Simulation summary

Task: estimate the r2SCAN+rVV10 result for Cs2PbTe3 (space group Pnma, orthorhombic).
Answer: density ρ 5.53 g/cm^3, decomposition energy ΔEd (compound minus competing phases) 53 meV per atom and cohesion energy 2.87 eV atom⁻¹

Task: estimate the DFT (r2SCAN) result for M'-YTaO4 (space group P2/c, monoclinic).
Answer: density ρ 7.52 g/cm^3, decomposition energy ΔEd (compound minus competing phases) -65 meV per atom and cohesion energy 7.44 eV atom⁻¹
As measured, YTaO4 (M' monoclinic, P2/c) has a density of 7.55 g/cm³ (lightly doped phosphor).

Q: What does DFT (r2SCAN) give for Ce5Ru3Al2 (space group P1)?
A: The density ρ is 7.56 g/cm^3 and the cohesion energy is 5.09 eV atom⁻¹.

Q: What does DFT (r2SCAN) give for SrLa4ON4 (space group I4/mmm, tetragonal)?
A: The density ρ is 6.45 g/cm^3, the decomposition energy ΔEd (compound minus competing phases) is 16 meV per atom and the cohesion energy is 5.76 eV atom⁻¹.

Q: What does r2SCAN+rVV10 give for HgBeSe2 (space group I-42d)?
A: The density ρ is 6.92 g/cm^3, the decomposition energy ΔEd (compound minus competing phases) is 31 meV per atom and the cohesion energy is 3.08 eV atom⁻¹.

Task: estimate the r2SCAN+rVV10 result for InSiS3 (space group P-31m).
Answer: density ρ 3.64 g/cm^3, decomposition energy ΔEd (compound minus competing phases) -1 meV per atom and cohesion energy 4.06 eV atom⁻¹

Q: What does DFT (r2SCAN) give for Nb3VS6 (space group P6322)?
A: The density ρ is 4.87 g/cm^3, the decomposition energy ΔEd (compound minus competing phases) is -49 meV per atom, the cohesion energy is 5.58 eV atom⁻¹ and the electronic density of states at the Fermi level N(EF) is 0.04 per eV per atom.

Task: estimate the DFT (r2SCAN) result for CaCuZnGe2 (space group I-4m2, tetragonal).
Answer: density ρ 5.79 g/cm^3, decomposition energy ΔEd (compound minus competing phases) -14 meV per atom, cohesion energy 3.46 eV atom⁻¹ and electronic density of states at the Fermi level N(EF) 0.19 per eV per atom

Task: estimate the DFT (r2SCAN) result for Fe4Ni (space group Fmmm).
Answer: density ρ 8.13 g/cm^3, decomposition energy ΔEd (compound minus competing phases) 36 meV per atom, cohesion energy 4.68 eV atom⁻¹ and electronic density of states at the Fermi level N(EF) 0.78 per eV per atom

Q: What does r2SCAN+rVV10 give for Ca4Ta6O19 (space group I23, cubic)?
A: The density ρ is 6.56 g/cm^3, the decomposition energy ΔEd (compound minus competing phases) is 127 meV per atom and the cohesion energy is 7.09 eV atom⁻¹.

Q: What does DFT (r2SCAN) give for ScRh2Sn2 (space group Pmmn)?
A: The density ρ is 8.46 g/cm^3, the decomposition energy ΔEd (compound minus competing phases) is 24 meV per atom, the cohesion energy is 5.03 eV atom⁻¹ and the electronic density of states at the Fermi level N(EF) is 0.31 per eV per atom.

Task: estimate the DFT (r2SCAN) result for HfVGe (space group I4/mmm, tetragonal).
Answer: density ρ 10.06 g/cm^3, decomposition energy ΔEd (compound minus competing phases) -71 meV per atom, cohesion energy 5.66 eV atom⁻¹ and electronic density of states at the Fermi level N(EF) 0.33 per eV per atom

Task: estimate the DFT (r2SCAN) result for Cu6Si (space group R-3m, rhombohedral).
Answer: density ρ 8.38 g/cm^3, decomposition energy ΔEd (compound minus competing phases) 45 meV per atom, cohesion energy 4.02 eV atom⁻¹ and electronic density of states at the Fermi level N(EF) 0.27 per eV per atom

Task: estimate the r2SCAN+rVV10 result for CaNi2Si (space group P63/mmc, hexagonal).
Answer: density ρ 4.66 g/cm^3, decomposition energy ΔEd (compound minus competing phases) -19 meV per atom, cohesion energy 4.74 eV atom⁻¹ and electronic density of states at the Fermi level N(EF) 0.54 per eV per atom

Task: estimate the DFT (r2SCAN) result for Sc2InSe4 (space group C2/m, monoclinic).
Answer: density ρ 4.81 g/cm^3, decomposition energy ΔEd (compound minus competing phases) 71 meV per atom and cohesion energy 4.47 eV atom⁻¹

Q: What does DFT (r2SCAN) give for LiMg2Ag2 (space group Cmcm, orthorhombic)?
A: The density ρ is 5.06 g/cm^3, the decomposition energy ΔEd (compound minus competing phases) is 12 meV per atom, the cohesion energy is 2.33 eV atom⁻¹ and the electronic density of states at the Fermi level N(EF) is 0.29 per eV per atom.